crystal; space group; functional; shear modulus G [GPa]; E [GPa]
orthorhombic thallium zinc selenide Tl₂Zn₃Se₄; No. 72; DFT-r2SCAN; 12; 32
trigonal PbCdTeO₆; No. 150; DFT-r2SCAN; 48; 127
tetragonal MoZn₄In₈Sn₃Sb₁₆; No. 115; r2SCAN+rVV10; 23; 60
La4PoTe5; Pmc21; r2SCAN+rVV10; 26; 66
tetragonal CaCuSF; No. 129; DFT-r2SCAN; 41; 105
trigonal intermetallic RuPt₂; No. 164; DFT-PBEsol; 122; 323
rhombohedral scandium tungsten carbide Sc₆WC₆; No. 148; DFT-r2SCAN; 110; 265
TlSr2NbO6; P21/c; DFT-PBEsol; 56; 149